DFT results

compound; symmetry; case; functional; remark; result
CHfTi2; P63/mmc; -; r2SCAN; -; lowest q = 0 optical phonon frequency ν_opt (minus sign if imaginary) 32.92 cm-1
KB2BiO6; R-3; -; PBEsol; -; "lowest q = 0 optical phonon frequency ν_opt (minus sign if imaginary) 107.5 cm-1; average high-frequency dielectric constant 3.936; mean long-wavelength refractive index 1.984; Δn (ne − no) -0.517"
Ag8In; I4/mmm; -; PET-MAD-S 1.6 (machine-learned potential); -; lowest q = 0 optical phonon frequency ν_opt (minus sign if imaginary) 82.21 cm-1
C2SeTeTi4; P-6m2; -; PBEsol; -; lowest q = 0 optical phonon frequency ν_opt (minus sign if imaginary) 110.6 cm-1
Hf3Ni2Pd; P4/mmm; -; HSE06; -; lowest q = 0 optical phonon frequency ν_opt (minus sign if imaginary) 38.71 cm-1
RhCo2Ru2Al5; P4/mmm; -; MACE-MPA-0 (machine-learned potential); -; lowest q = 0 optical phonon frequency ν_opt (minus sign if imaginary) 78.80 cm-1
BaHfO8Sb2; P-3m1; -; PBEsol; -; lowest q = 0 optical phonon frequency ν_opt (minus sign if imaginary) -72.19 cm-1
Ni8Pt; I4/mmm; -; PET-OMat-S (machine-learned potential); -; lowest q = 0 optical phonon frequency ν_opt (minus sign if imaginary) 133.3 cm-1
Mn2NbTe6; C2/m; -; rVV10; -; lowest q = 0 optical phonon frequency ν_opt (minus sign if imaginary) -42.63 cm-1
Ge3SSe3Sn; I4mm; -; MACE-MPA-0 (machine-learned potential); -; lowest q = 0 optical phonon frequency ν_opt (minus sign if imaginary) -120.7 cm-1
Au2InSn4; R-3m; -; HSE06; -; lowest q = 0 optical phonon frequency ν_opt (minus sign if imaginary) 31.30 cm-1
Co7Pd2; P-62m; -; r2SCAN; -; lowest q = 0 optical phonon frequency ν_opt (minus sign if imaginary) -108.0 cm-1
YNaPb2S4; P2/m; -; PET-MAD-S 1.6 (machine-learned potential); -; lowest q = 0 optical phonon frequency ν_opt (minus sign if imaginary) 14.55 cm-1
Ca8CdSnZn6; Cmmm; -; PET-OMat-S (machine-learned potential); -; lowest q = 0 optical phonon frequency ν_opt (minus sign if imaginary) 38.90 cm-1
Ga3IrTi2; R-3m; -; PET-OMat-S (machine-learned potential); -; lowest q = 0 optical phonon frequency ν_opt (minus sign if imaginary) 36.61 cm-1
Co2Fe9Ni; P4/mmm; -; EAM (force field); -; lowest q = 0 optical phonon frequency ν_opt (minus sign if imaginary) 105.2 cm-1
CGe; P63/mmc; -; LDA; -; lowest q = 0 optical phonon frequency ν_opt (minus sign if imaginary) 27.02 cm-1
Ir3Nb2; I4/mmm; -; PET-OMat-S (machine-learned potential); -; lowest q = 0 optical phonon frequency ν_opt (minus sign if imaginary) 81.75 cm-1
GeNiRu2Si2; P4/mmm; -; PBEsol; -; lowest q = 0 optical phonon frequency ν_opt (minus sign if imaginary) 104.5 cm-1
C2Nb2Ta; C2/c; -; PBEsol; -; lowest q = 0 optical phonon frequency ν_opt (minus sign if imaginary) 146.3 cm-1
Be4FePb; F-43m; -; PBEsol; -; lowest q = 0 optical phonon frequency ν_opt (minus sign if imaginary) 158.1 cm-1
CoIn4; Im-3m; -; HSE06; -; lowest q = 0 optical phonon frequency ν_opt (minus sign if imaginary) 23.88 cm-1
Fe5Pb; Cmmm; -; PET-OMat-S (machine-learned potential); -; lowest q = 0 optical phonon frequency ν_opt (minus sign if imaginary) 68.64 cm-1
ordered Si0.375Ge0.625; P-43m; -; r2SCAN; -; lowest q = 0 optical phonon frequency ν_opt (minus sign if imaginary) 94.92 cm-1
AsHgSr; P-6m2; -; PET-OMAD-S (machine-learned potential); -; lowest q = 0 optical phonon frequency ν_opt (minus sign if imaginary) 43.09 cm-1
Pb3SSe3Sn; I4mm; -; MACE-MPA-0 (machine-learned potential); -; lowest q = 0 optical phonon frequency ν_opt (minus sign if imaginary) -28.54 cm-1
C3H5N3O8; Cmc21; -; MACE-MPA-0+D3(BJ) (machine-learned potential); -; lowest q = 0 optical phonon frequency ν_opt (minus sign if imaginary) 23.62 cm-1
C2Cl4N3P; Cmcm; 4 GPa; HSE06+D3(BJ); -; lowest q = 0 optical phonon frequency ν_opt (minus sign if imaginary) 44.57 cm-1
Fe2O4Zn; I41/amd; -; MACE-MPA-0 (machine-learned potential); doubtful; lowest q = 0 optical phonon frequency ν_opt (minus sign if imaginary) 122.9 cm-1
Rh4Co2In2BC; I4/mmm; -; PBEsol; -; lowest q = 0 optical phonon frequency ν_opt (minus sign if imaginary) 43.39 cm-1
Pb5Sn3; P4/mmm; -; PBEsol; -; lowest q = 0 optical phonon frequency ν_opt (minus sign if imaginary) 22.58 cm-1
Mn2MoN; P-6m2; -; SevenNet-0 (machine-learned potential); -; lowest q = 0 optical phonon frequency ν_opt (minus sign if imaginary) 20.55 cm-1